DFT-LDA run on C6H18B3Cl6N3Ge3 (R3c) (remark: doubtful) finished: mean electron effective mass = 1.52 electron masses
DFT (PBEsol) run on orthorhombic CoNi3Si8 (Cmmm, orthorhombic), +2.25% biaxial strain in the (010) plane, other dimensions held finished: density of states within about 0.4 eV of the Fermi level = 0.227 states/eV per atom, energy relative to the unstrained cell = 13.42 meV/atom, mean in-plane stress, positive in tension = 7.170 GPa